r2SCAN+SOC predicts that TiAlCo2 (P4/mmm) (remark: doubtful) has a mixing enthalpy with respect to Pm-3m TiCo and Pm-3m AlCo of -44.37 meV atom⁻¹.